crystal  functional  V/N [Å^3/atom]
double perovskite Ba2LuNbO6  GGA-PBE  15